Calculated properties

According to DFT-r2SCAN, ilmenite AgSbO₃ [No. 148] has an optical dielectric constant calculated with r2SCAN of 4.46.

According to DFT-r2SCAN, LiYI₄ [No. 10] has an optical dielectric constant calculated with r2SCAN of 4.03.

According to DFT-r2SCAN, Sr₃ZnNb₂O₉ [No. 164] has an optical dielectric constant calculated with r2SCAN of 4.47.

At the DFT-r2SCAN level, ZrOS [No. 198] shows an optical dielectric constant calculated with r2SCAN of 7.05.

At the DFT-r2SCAN level, FrLaO₂ [No. 194] shows an optical dielectric constant calculated with r2SCAN of 4.04.

At the DFT-r2SCAN level, CsKNb₂O₆ [No. 160] shows an optical dielectric constant calculated with r2SCAN of 4.59.

At the DFT-r2SCAN level, alpha-BiTaO₄ shows an optical dielectric constant calculated with r2SCAN of 5.29.

According to DFT-r2SCAN, Li₅Ca₉(BO₃)₇F₂ [No. 1] has an optical dielectric constant calculated with r2SCAN of 2.73.